formula & symmetry & case & functional & remark & result \\
\hline
Pd$_{5}$MgP & P4/mmm & r2SCAN-relaxed structure & DFT-PBEsol & - & ρλ along the a axis at constant λ 21.4 ×10⁻¹⁶ Ω m²; (ρ₀λ)_c, constant mean free path 13.9 ×10⁻¹⁶ Ω m²; ρλ (constant λ, from direction-averaged σ) 18.1 ×10⁻¹⁶ Ω m² \\
a-InGaZnO$_{4}$ (low density, 5.24 g/cc) & - & Ga atom (neighbours O at 1.75, 1.80 and 1.80 Å; nearest metal Zn at 2.78 Å; 2.29 Å from the defect) at an O vacancy (charge +2; the missing O was bonded to 2 Ga and 1 Zn; nearest metals Ga at 2.3 Å, Ga at 2.8 Å, Zn at 3.4 Å and In at 4.0 Å) & DFT-r2SCAN & not checked against measurements; a learned potential made the glass; without the cell's charged background, about 0.2 eV higher per unit of positive charge; with the core hole its sign may differ & initial-state contribution to the Ga 1s binding energy shift from the average over Ga atoms in the defect-free film 0.97 eV; initial-state Ga 1s core-level binding energy shift relative to the same atom in the defect-free structure 1.37 eV \\